Computed values

SiGe2N4 (space group P21/m), (010) surface, 4.5 Å film | PET-OMat-S (machine-learned potential) | E$_{surf}$ 2.23 J m⁻²
rock-salt gallium telluride (space group Fm$\bar{3}$m), Pb incorporated on the Ga sublattice, sublattice concentration 1/27 | r2SCAN meta-GGA (remark: doubtful) | average DOS within approximately ±0.4 eV of the Fermi level 0.465 states/eV per atom
CaPdF$_{4}$ (space group I4/mcm), Sr incorporated on the Ca sublattice, sublattice concentration 1/4 | evGW@r²SCAN | calculated energy gap between occupied and unoccupied states 6.265 eV
SrPtO$_{3}$ (space group Cmcm), neutral O vacancy (4-fold site), 30-atom cell, chemical potentials of the pure elements | HSE06 hybrid DFT (remark: doubtful: it includes the strain energy of another functional's geometry) | defect formation energy 2.95 eV
NaLa2RuO6 (space group P21/c), Ca substituting for Na, 1 in 4 | PET-OMat-S (machine-learned potential) (remark: not the ground state) | substitution energy -2.65 eV
Mn$_{4}$ZnGaC$_{2}$ (space group P$\bar{6}$m2), (11$\bar{2}$0) slab, d$_{slab}$ = 4.3 Å | HSE06 hybrid DFT | magnetic moment per atom 1.57 μ_B/atom
RbCuMnTe2 (space group Imm2), neutral Mn vacancy, 30-atom cell | SOGGA | total spin magnetic moment of the cell 3.002 μB | largest local spin magnetic moment μ$_{spin}$ 3.957 μB
MnGeTe$_{3}$ (space group R$\bar{3}$) | HSE12 | magnetic moment per atom 0.80 μ_B/atom
Zr$_{2}$TaGe$_{6}$ (space group C222), (001) slab, d$_{slab}$ = 6.9 Å | r2SCAN meta-GGA | work function 3.78 eV
SnGe$_{2}$Se$_{2}$Te (space group P3m1), Bi incorporated on the Ge sublattice (site 3 of 4), Bi doping level: 25% | WC | calculated energy gap between occupied and unoccupied states 0.000 eV
Cs$_{2}$ZrCl$_{4}$Br$_{2}$ (space group C2/m) | HSE06 hybrid DFT | cell volume per atom 35.1 Å³ per atom
MgCu6Zn6 (space group P6/mmm), neutral Mg-on-Zn antisite (15-fold site), 39-atom cell | vdW-DF3-opt1 | average DOS within approximately ±0.4 eV of the Fermi level 0.281 states/eV per atom
HfSeH$_{2}$ (space group R3m), Sb incorporated on the Se sublattice, sublattice concentration 1/16 | HISS | calculated widest DOS gap near the Fermi level E$_{F}$ 1.260 eV | calculated energy gap between occupied and unoccupied states 0.000 eV
Na3Ba2CaSb2Bi (space group Amm2) | GGA-PBEsol | ΔE$_{f}$ -0.81 eV per atom
UPdGa (space group P$\bar{6}$2m), (10$\bar{1}$0) slab, d$_{slab}$ = 5.9 Å | DFT-LDA | calculated E$_{gap}$ 0.00 eV
Cs$_{2}$KMoBr$_{6}$ (space group Fm$\bar{3}$m) | optPBE-vdW | magnetic moment per atom 0.30 μ_B/atom
KRb3Te2Br8I4 (space group Pm) | HSE06 hybrid DFT | calculated E$_{gap}$ 2.47 eV
Ir$_{5}$Sn$_{7}$ (space group I4mm), Pt incorporated on the Ir sublattice (9-fold site), sublattice concentration 1/15 | SCAN+rVV10 | average DOS within approximately ±0.4 eV of the Fermi level 0.320 states/eV per atom
HfIn2 (space group I41/amd) | HSE06 hybrid DFT | average DOS within approximately ±0.4 eV of the Fermi level 0.311 states/eV per atom
BaNCOI (space group Pnma), As incorporated on the C sublattice, sublattice concentration 1/8 | HSE06 hybrid DFT | calculated widest DOS gap near the Fermi level E$_{F}$ 1.705 eV | calculated energy gap between occupied and unoccupied states 1.507 eV | total spin magnetic moment of the cell 1 μB | largest local spin magnetic moment μ$_{spin}$ 0.382 μB
K$_{2}$MnCl$_{4}$Br$_{2}$ (space group I4/mmm), (101) slab, d$_{slab}$ = 11.3 Å | r²SCAN+rVV10 | ionisation energy 6.72 eV
Fe$_{2}$Pd$_{8}$Au, (001) slab, about 12 Å thick, orientation given in the ordered crystal's axes, with platinum in place of the outermost palladium | HSE06 hybrid DFT (remark: doubtful: the cells may be in different spin or electronic states, so their differences needn't come from the stated change) | work function 4.73 eV
Ba2NCl (space group R-3m), S substituting for Cl, 1 in 7 | r2SCAN meta-GGA | calculated widest DOS gap near the Fermi level E$_{F}$ 1.261 eV | calculated energy gap between occupied and unoccupied states 0.000 eV
Fe12GaSn (space group P2/m) | r2SCAN meta-GGA | ΔE$_{f}$ -0.02 eV per atom